First-principles data

amorphous In-Zn mixed oxide with a molar In-to-Zn ratio of 2:1, O atom (bonded to 2 In and 2 Zn at 2.01 to 2.15 Å), quenched, defect-free, sample ID 1
functional: DFT-r2SCAN
remark: such values missed their lab check; a learned potential made the glass
¹⁷O quadrupole coupling constant (C_Q): -2.14 MHz
ηQ: 0.83

amorphous InGaZnO4 generated with a cooling rate of 3 K/ps, O atom (bonded to 1 In, 1 Ga and 1 Zn; 2.36 Å from the defect) at an O vacancy holding one H (charge -1; as H on metal; the missing O was bonded to 2 Ga and 1 Zn; nearest metals Ga at 1.6 Å, Zn at 1.7 Å, Ga at 2.1 Å, Ga at 3.1 Å and Zn at 3.5 Å)
functional: DFT-r2SCAN
remark: such values missed their lab check; a learned potential made the glass; it may ionize in a larger cell; metals trap two of the electrons, and in HSE06 such forms are almost never as stable as charge +1; the sign means little, as η is near 1
¹⁷O quadrupole coupling constant (C_Q): -4.26 MHz
ηQ: 0.90

amorphous 1:3:6 indium-gallium-zinc oxide, O atom (bonded to 1 In and 3 Zn; 3.64 Å from the defect) at an O vacancy (charge +2; the missing O was bonded to 1 Ga and 3 Zn; nearest metals Zn at 2.1 Å, Ga at 2.3 Å, Zn at 2.5 Å, Zn at 2.6 Å and Zn at 3.1 Å)
functional: HSE06 on r2SCAN geometries
remark: such values missed their lab check; a learned potential made the glass; includes a lasting rearrangement of the glass
¹⁷O quadrupole coupling constant (C_Q): -2.66 MHz

Ga2O3 in the amorphous phase, O atom (bonded to 3 Ga at 1.87 to 1.90 Å), quenched, defect-free, sample ID 2
functional: r2SCAN with semicore states
remark: such values missed their lab check; a learned potential made the glass
¹⁷O quadrupole coupling constant (C_Q): 5.62 MHz

amorphous 5:1:6 indium-gallium-zinc oxide, O atom (bonded to 1 In and 2 Zn; 3.46 Å from the defect) at an O vacancy holding one H (charge -1; as H on metal; the missing O was bonded to 3 In; nearest metals In at 1.9 Å, In at 2.2 Å, In at 2.4 Å, In at 2.5 Å and Ga at 3.6 Å)
functional: HSE06 on r2SCAN geometries
remark: such values missed their lab check; a learned potential made the glass; it may ionize in a larger cell; metals trap two of the electrons, and in HSE06 such forms are almost never as stable as charge +1; includes a lasting rearrangement of the glass; the sign means little, as η is near 1
¹⁷O quadrupole coupling constant (C_Q): -3.42 MHz

amorphous In-Ga oxide (In:Ga = 3:1), O atom (bonded to 4 In at 2.12 to 2.22 Å), defect-free, quenched sample 3
functional: r2SCAN with semicore states
remark: such values missed their lab check; a learned potential made the glass; the sign means little, as η is near 1
¹⁷O quadrupole coupling constant (C_Q): 2.45 MHz

amorphous 3:1:2 indium-gallium-zinc oxide, O atom (bonded to 3 In and 1 Zn at 2.14 to 2.20 Å), quenched, defect-free, sample ID 6
functional: DFT-r2SCAN
remark: such values missed their lab check; a learned potential made the glass
¹⁷O quadrupole coupling constant (C_Q): -1.43 MHz
ηQ: 0.56

amorphous 5:1:3 indium-gallium-zinc oxide, O atom (bonded to 2 In and 2 Zn at 1.92 to 2.21 Å), quenched, defect-free, sample ID 1
functional: LAK on r2SCAN geometries
remark: such values missed their lab check; a learned potential made the glass
¹⁷O quadrupole coupling constant (C_Q): 0.99 MHz